Computed values

## V2O5 (P21/m), (001) surface
r2SCAN+rVV10 results
ionization energy: 9.02 eV

## orthorhombic NaAg(NO₃)F(201) surface (P2₁2₁2₁, orthorhombic)
r2SCAN results
ionization energy: 6.02 eV

## rhombohedral Al₃O₃N(101̄0) surface (R3̄m, rhombohedral)
r2SCAN results
ionization energy: 6.27 eV

## ZnIn2As2Te (Cc), (010) surface
r2SCAN results
ionization energy: 5.19 eV

## orthorhombic InGaGe₂Te(150) surface (C222₁, orthorhombic)
r2SCAN+rVV10 results
ionization energy: 4.80 eV

## orthorhombic BaTaO₂N(110) surface (Pmc2₁, orthorhombic)
r2SCAN+rVV10 results
ionization energy: 5.17 eV

## tetragonal Ca₂B₆O₁₁(100) surface (P4bm, tetragonal)
r2SCAN results
ionization energy: 7.46 eV

## NaCoO2 (Pna21), (100) surface
r2SCAN results
ionization energy: 4.17 eV

## rhombohedral TlBiTe₂(0001) surface (R3̄m, rhombohedral)
r2SCAN results
ionization energy: 4.29 eV

## rhombohedral Al₃SiBC₄(112̄0) surface (R3m, rhombohedral)
r2SCAN results
ionization energy: 4.72 eV

## tetragonal MgCN₂(110) surface (I4̄2d, tetragonal)
r2SCAN+rVV10 results
ionization energy: 5.92 eV

## monoclinic CaMnBeP₂(102) surface (P2₁/c, monoclinic)
r2SCAN results
ionization energy: 3.93 eV

## trigonal NiCoMnMo₄B₇N₇S₈Cl₆(0001) surface (P3̄, trigonal)
r2SCAN+rVV10 results
ionization energy: 5.88 eV

## MgAl2O4 (R-3m), (0001) surface
r2SCAN results
ionization energy: 5.65 eV

## hexagonal ZrF₂(0001) surface (P6₃/mmc, hexagonal)
r2SCAN+rVV10 results
ionization energy: 4.48 eV

## cubic CdS(110) surface (F4̄3m, cubic)
r2SCAN results
ionization energy: 6.25 eV
expt.: CdS (phase not stated): ionisation energy 6.7 eV (single crystal, (110) face, 1x1 surface)

## ramsdellite MnO₂(100) surface
r2SCAN+U results
ionization energy: 7.44 eV

## MgZnO2 (P3m1), (11-20) surface
r2SCAN results
ionization energy: 5.83 eV

## NaAlTe2 (C2/m), (001) surface
r2SCAN results
ionization energy: 4.95 eV